Calculated properties

Compound & System & Theory & Remark & Result \\
\hline
reaction MoOCl4(g) + 4/3 (CH3)2NNH2(g) → Mo(s) + 4/3 CH3NCH2(g) + 2/3 N2(g) + 1/2 O2(g) + 4 HCl(g) & - & RPBE//rev-vdW-DF2 & this method missed its lab check, putting depositions too far uphill & electronic reaction energy 3.32 eV; reaction free energy with each gas at 1 bar (200 °C) -0.07 eV; reaction free energy with each gas at 1 bar (300 °C) -0.66 eV; reaction free energy with each gas at 1 bar (400 °C) -1.26 eV \\
4H-silicon carbide & Ag-on-Si substitution, 4H polytype, hexagonal (h) Si site, neutral, 3 unpaired electrons, 1e20 defects/cm³, averaged over directions & PBEsol (partly with r²SCAN force constants) + T-matrix and Boltzmann transport & the same calculation in r2SCAN missed its lab check; leaves out scattering by the defect's spin or reorientation; from a small supercell, whose images affect the defect strongly & lattice thermal conductivity at 300 K (with only the defect's mass change) 169 W/(m K); lattice thermal conductivity at 300 K (with only the defect's force-constant change) 233 W/(m K) \\